Calculated properties

ferroelectric orthorhombic HfO2, carbon substituting for oxygen next to carbon substituting for oxygen, charge +1, spin 1/2, on the O site with 4 Hf at a mean 2.18 Å and the O site with 4 Hf at a mean 2.18 Å, about C1 symmetry, nucleus: O with 3 Hf at 2.05 to 2.12 Å, 2.7 Å from the atom with the most spin by HSE06 (remark: the electron may be partly the host's own) → PAW-sphere p spin population of the atom 0.016 electrons
hexagonal La2O3 (#164), fluorine substituting for oxygen next to aluminum substituting for lanthanum, charge 0, spin 1/2, on the O site with 6 La at a mean 2.73 Å, about C1 symmetry, nucleus: La with 6 O at 2.34 to 2.94 Å and 1 F at 2.72 Å, with the most spin by HSE06 (remark: the cell is far too small for this state; the isotropic part lacks core polarization) → lanthanum-139 principal hyperfine constant closest to zero 42.5 MHz, ¹³⁹La A-tensor principal component (intermediate in magnitude) 43.1 MHz, ¹³⁹La A-tensor principal component (largest in magnitude) 71.4 MHz
zinc blende ZnS (#216), phosphorus substituting for sulfur, charge 0, D2d but nearly Td symmetry, local vibrational mode: the only one, 2-fold degenerate, in a phonon gap by r²SCAN (remark: the cell may be too small; may depend on the cell's size and k-points) → mode kinetic energy fraction on the 2nd-largest contributor of 4 nearby S atoms 0.04, fractional contribution of a nearby sulfur atom to the kinetic energy of the mode (3rd highest of 4 such contributions) 0.03, mode kinetic energy fraction on the 4th-largest contributor of 4 nearby S atoms 0.03
anatase TiO2 (I41/amd), Co on Ti's site by r²SCAN → μ_Co in the PAW sphere at defect charge state q = 0 0.80 Bohr magnetons, μ_Co in the PAW sphere at defect charge state q = -2 2.62 Bohr magnetons
tetragonal MoSi2 (#139), rhodium interstitial by PBEsol on r²SCAN geometries (remark: not checked against measurements; may not be converged with the cell's size) → dissolution energy of Rh, referenced to bulk Rh 3.82 eV
low quartz (SiO2), missing silicon atom next to sulfur substituting for oxygen, minimum-energy configuration at every charge state by r²SCAN (remark: depends on the cell's size; not checked against measurements) → ΔV_rel (q = -2, EF = EV) 2.3 Å3, relaxation volume for q = -2, EF at the CBM -27.6 Å3, linear strain dependence of the formation energy under in-plane biaxial tension on (001), defect charge -2, Fermi level pinned at the valence band edge -55 meV/%, strain sensitivity of the defect formation energy under [100] uniaxial tensile stress, signed minimum over orientations (q = -2, Fermi level at VBM) -46 meV/%, max. dE_f/dε over orientations (uniaxial stress ∥ [100], tensile ε > 0, q = -2, EF = E_VBM) -8 meV/%
ClO⁻-mediated Ge–H bond oxidation of the SiGe model cluster Ge(SiH3)3–H in aqueous solution, oxidation by a one-step mechanism, 1 mol dm⁻³ etchant, 3 explicit water molecules added by LC-ωPBE-D3(BJ)/SMD//B3LYP-D4 (remark: this method missed its lab check; B3LYP-D4 and ωB97M-V disagree, so the saddle may be misplaced; only the oxidant's O transfer was searched, and its Cl transfer may be much faster; ωB97M-V's barriers for Ge and SiGe are far above those from measured etch rates) → Gibbs free energy barrier at 25 °C (largest rise from the reactants or any preceding minimum) 135.6 kJ/mol, base-10 logarithm of the per-bond Eyring rate in s⁻¹ at 25 °C and an etchant concentration of 1 mol L⁻¹ -11.0
the second transition state in the aqueous cleavage of the Sn-O bond of SnF3-OSi(OH)3 (a cluster model of a silicate of Sn) by H3PO4, 3 further explicit waters, etchant at 1 mol/L, a path on which the metal first binds the new group; at this point: H transfer by ωB97M-V/SMD//B3LYP-D4 → Wiberg bond order (WBO) of the tin–oxygen bond to the leaving group 0.38, IAO net charge q(Sn) of the central atom 2.10 e, IAO atomic charge on the departing O atom -0.92 e
amorphous Si3N4 with 4.3 NH2/nm² and 4.3 NH/nm², band of the umbrella of CH3 bonded to N (6 modes per cell) at the reacting site after the step N-H* + Hf(NMe2)4 → N-Hf(NMe2)3* + HNMe2, slab model with a cell area of 1.2 nm² by PBEsol (remark: not checked against measurements; one small patch, and a learned potential made the glass; the product may have lower forms; rough, from few k-points) → absolute IR intensity A per cell (E ∥ surface, both directions summed) 100 km/mol
bare Cu2O (111) substrate, C atom (in CH3; bonded to 3 H, and to O of the surface) of reacted AlMe2Cl (split into CH3AlCl (on Cu and O) and CH3O (with O from the slab, with no bond to the surface)), adsorbate coverage of 0.81 per nm² by r²SCAN ΔSCF on r²SCAN+rVV10 geometries (remark: not checked against measurements; another termination may be more stable; the surface is metastable, as it has a lower form; other products may be lower; less sure, as electrons probably drifted into a level that the hole pulls down) → shift in C 1s binding energy from that of C bonded to 3 H and Al in gas-phase dimethylaluminum chloride (DMAC) 1.78 eV, ΔBE_final(C 1s) vs. gas-phase AlMe2Cl, C with 3 H and Al neighbours -1.11 eV
amorphous Ga-Zn oxide (Ga:Zn = 5:1), O atom (bonded to 2 Ga and 1 Zn; 2.94 Å from the defect) at an O vacancy holding one H (charge -1; as H on metal; the missing O was bonded to 3 Ga; nearest metals Ga at 1.8 Å, Ga at 1.8 Å, Ga at 1.9 Å, Zn at 3.6 Å and Ga at 3.6 Å) by r²SCAN (remark: such values missed their lab check; a learned potential made the glass; metals trap two of the electrons) → C_Q(¹⁷O) 5.61 MHz, EFG asymmetry parameter η 0.30
Si(001)(2×1)-H, band of the bend of H bonded to two Si (mixed with the bend of SiH bonded to two Si; the higher in wavenumber of 2 such; one mode per cell) at the reacting site after the step H* + H* → H2(g) (with both atoms from the first of two neighbouring top atoms that aren't dimerised (SiH-H and SiH-H); each site atom also has an outer H), slab model with a cell area of 2.4 nm² by PBEsol (remark: not checked against measurements; the product may have lower forms) → absolute IR intensity A per cell (E-field perpendicular to the surface) 0.1 km/mol
hexafluoroacetylacetone (enol) adsorbed on fluorinated monoclinic ZrO2(-111), with 18.0 F per nm², coverage 0.75 per nm², intact by r²SCAN+rVV10 (remark: the surface is metastable, as it has a lower form; a bond of the surface opens) → shortest bond from adsorbate O to surface Zr 2.21 Å, shortest hydrogen bond donated by the adsorbate's O-H group, H···F distance 1.46 Å
amorphous In-Ga mixed oxide with a molar In-to-Ga ratio of 3:1, O atom (bonded to 2 In and 1 Ga at 1.84 to 2.25 Å), quenched sample no. 6, free of defects by r²SCAN (remark: such values missed their lab check; a learned potential made the glass) → C_Q(¹⁷O) 4.39 MHz, EFG asymmetry parameter η 0.63
tetragonal Ti2CN (#141), interstitial sodium diffusion, alloy with an ordered atomic arrangement by r²SCAN → QTAIM (Bader) net atomic charge of Na at the saddle point 0.74 e, Na magnetic moment at the saddle point 0 Bohr magnetons, relaxation volume at the saddle point 20.0 Å3, d_min(Na-N) at the TS 1.84 Å, d_min(Na-C) at the TS 2.00 Å, d_min(Na-Ti) at the TS 2.05 Å
the transition state of the gas-phase ligand exchange Co(acac)2 + SiH2I2 → Co(acac)I + SiH2IOC(CH3)(CHC(CH3)(O)), quartet path, step 2 of 2; acac: acetylacetonate by ωB97X-D3(BJ) → r_Co–O (bond cleaved in the reaction) 1.99 Å, Mayer bond order for the cobalt–oxygen bond that undergoes cleavage in the reaction 0.55, r_Si–I (bond cleaved in the reaction) 2.71 Å, Mayer bond order for the silicon–iodine bond that undergoes cleavage in the reaction 0.70, d(Co–I) for the bond formed by the reaction 2.63 Å, Mayer bond order of the Co–I bond formed in the reaction 0.58
clean Cu(111) surface, P atom (bonded to 3 F, and to Cu of the surface) of intact adsorbed PF3, adsorbate coverage of 1.14 per nm² by r²SCAN ΔSCF on r²SCAN+rVV10 geometries (remark: not checked against measurements) → XPS chemical shift of P 2p3/2 vs. P bonded to 3 F in PF3(g) (adsorbate-free surface work function added) -2.99 eV, phosphorus 2p3/2 chemical shift (initial-state part, relative to phosphorus bonded to 3 F in PF3 vapour, after adding the work function of the surface without adsorbates) 1.03 eV, final-state (FS) term of the P 2p3/2 CLS (ref. P bound to 3 F in PF3 gas, adsorbate-free surface WF added) -4.02 eV
amorphous Ga-Zn oxide (Ga:Zn = 1:1), Ga atom (bonded to 4 O; 1.73 Å from the defect) at an O vacancy (charge +2; the missing O was bonded to 2 Ga and 1 Zn; nearest metals Ga at 1.7 Å, Ga at 2.0 Å, Zn at 2.3 Å, Ga at 2.6 Å and Ga at 2.7 Å) by r²SCAN (remark: such values missed their lab check; a learned potential made the glass) → nuclear quadrupole coupling constant C_Q of ⁷¹Ga 16.4 MHz, EFG asymmetry parameter η 0.83
a-GeS2, reaction Ge-S + H2S → Ge-SH + H-S of one molecule with one Ge-S bond, single 2.14 Å bond picked for low TS energy, attacked Ge 3-fold coordinated by S, leaving S 2-fold coordinated by Ge, bond angle at that S 100° by r²SCAN+rVV10 (remark: this method missed its lab check on reaction energies; a learned potential made the glass; the attacked bond doesn't fully break) → Gibbs free energy of reaction at 25 °C with each gas at 1 bar -0.38 eV, Gibbs free energy of reaction at 400 °C with each gas at 1 bar 0.23 eV, Gibbs free energy of reaction at 900 °C with each gas at 1 bar 0.99 eV
hydroxyl-terminated wurtzite ZnO(0001) with bridging OH at a surface density of 5.6 nm⁻², surface O atom (bonded to H and 2 Zn; accepting an H bond from O; 0.1 Å above the adsorbate-free surface's top heavy atom) beside the adsorbed product of the step O-H* + Ta(NMe2)5 → O-Ta(NMe2)4* + HNMe2, adsorbate coverage of 0.92 per nm² by r²SCAN ΔSCF on r²SCAN+rVV10 geometries (remark: its lab check passed, but had no case like this; the slab has an unscreened polarization field; the slab's own field lowers the top's lines by roughly 0.2 eV against the substrate's; the product may have lower forms) → EB(O 1s) (adsorbate-free surface E_vac = 0, calibrated to one experimental line) 534.39 eV, O 1s BE shift from the substrate signal 1.11 eV, O 1s CLS in the initial-state approximation, relative to the substrate peak 0.18 eV
amorphous In2O3, O atom (bonded to 4 In; 2.30 Å from the defect) at an O vacancy holding one H (charge +1; as H on metal; the missing O was bonded to 4 In; nearest metals In at 1.9 Å, In at 2.2 Å, In at 2.2 Å, In at 2.7 Å and In at 3.4 Å) by r²SCAN (remark: not checked against measurements; a learned potential made the glass; without the cell's charged background, about 0.2 eV higher per unit of positive charge; with the core hole its sign may differ) → O 1s XPS binding energy shift (initial-state approximation) referenced to the mean of all O sites in the defect-free film -0.12 eV, initial-state O 1s core-level binding energy shift relative to the same atom in the defect-free structure -0.04 eV
cubic Pd (#225), interstitial argon diffusion, resting state Ar_Pd plus kicked-out Pd, rate-limiting saddle of three-dimensional migration, CN = 6 Pd, off-lattice host Pd by r²SCAN (remark: run without spin, though r2SCAN would give the crystal moments; rough, from a coarse k-mesh) → relaxation volume ΔV_rel 33.1 Å3
clean Ge(111)-(2×2) with adatoms, neutral Sb atom on Ge's site, 1.66 nm² simulation cell by r²SCAN+rVV10 (remark: this method missed its lab check; its electronic state is in doubt) → energy change on moving the atom from the sixth layer to the second layer -0.66 eV
sublimation Ga2(CH2SiMe3)4(dmae)2(s) → Ga2(CH2SiMe3)4(dmae)2(g) (CH2SiMe3 has SMILES C[Si](C)(C)[CH2-]), molecular solid in C2/c, primitive cell of 2 formula units, assumed to pack like the corresponding indium compound by PBE0-D4//rev-vdW-DF2 (remark: the same calculation in rev-vdW-DF2 missed its lab check on differences between like compounds) → sublimation energy at 0 K without ZPE 145.8 kJ/mol, ΔH_subl at 298 K (est., static energy less 2RT) 140.8 kJ/mol, D4 dispersion correction to the static sublimation energy 172.6 kJ/mol
amorphous Ga-Zn mixed oxide with a molar Ga-to-Zn ratio of 1:5, O atom (bonded to 4 Zn; 3.08 Å from the defect) at an O vacancy holding one H (charge +1; as H on metal; the missing O was bonded to 1 Ga and 2 Zn; nearest metals Zn at 1.7 Å, Zn at 1.9 Å, Ga at 2.4 Å, Zn at 2.8 Å and Zn at 2.8 Å) by HSE06 on r²SCAN geometries (remark: such values missed their lab check; a learned potential made the glass) → C_Q(¹⁷O) -1.65 MHz
OH on Al/Rh-terminated RhAl(110) in the presence of preadsorbed oxygen (8.9 × 10¹⁴ atoms/cm²), periodic surface cell of 1.01 square nanometres by RPBE//rev-vdW-DF2 (remark: the same calculation in rev-vdW-DF2 missed its lab check on clean surfaces; the surface itself rearranges; may include a further rebuilding of the surface) → formation energy ΔEf with respect to gaseous H2O and H2 -0.63 eV, shift in adsorption energy vs. the clean surface (positive if weaker) -0.45 eV
alpha-GaN, arsenic substituting for nitrogen next to arsenic substituting for nitrogen, total spin moment of 1 μB in the +1 charge state and 0 μB in the 0 charge state by DD-r²SCAN (remark: from an extrapolated curve; such barriers missed their lab check, and real ones can be far lower) → classical thermal barrier for hole capture from the 1D configuration-coordinate model, starting charge state 0 0.52 eV
tellurobismuthite (Bi2Te3), calcium substituting for bismuth by HSE06 → d_min(Ca–Te), q = -1 3.16 Å, displacement of Ca from the lattice site in charge state -1 0.11 Å
(Al_WV_S) pair in suspended monolayer 2H-WS2 by dielectric-dependent range-separated hybrid r²SCAN (remark: a charge is only barely stable) → highest stable charge state 1 e, smallest stable q (signed) -2 e
Al(N(CH3)2)(iPr-amd) adsorbed on Al/Cu-terminated η2-CuAl(001) (axes b < c < a), iPr-amd: N,N'-diisopropylacetamidinate by optB88-vdW//rev-vdW-DF2 (remark: the same calculation in rev-vdW-DF2 missed its lab check) → formation energy relative to Al(s), CH4(g), NH3(g) and H2(g) 4.89 eV
zero-bias junction of FE Hf0.5Zr0.5O2(001) (Pca2_1) with Ti-terminated TiN(111) on both sides, 8 cation planes thick, ordered alloy, rock-salt TiN strained to fit the film, abrupt single-domain model, polarization counted from cubic fluorite, with Nb in place of the metal of the electrode's first plane at its top interface, at the bottom electrode by PBEsol with a finer k-mesh on r²SCAN+rVV10 geometries (remark: the same calculation in r2SCAN+rVV10 missed its lab check; includes any change in the interface's bonding) → Φn(P away from electrode) − Φn(P toward electrode) 0.51 eV
O-deficient orthorhombic Pca2_1 ZrO2 with uncompensated vacancies on 3.12% of the O sites, biaxially strained (0%) (001) film, Zr32O62 cell, single-domain reversal with O anions crossing the cation planes, through the Pbcm structure by r²SCAN+rVV10 (remark: not checked against measurements) → polarization reversal barrier 110.8 meV per formula unit, energy of the switched state referenced to the as-built state, dopants staying on the same sites 2.0 meV per formula unit, ½ΔP on switching, c-axis component 64.4 μC cm⁻²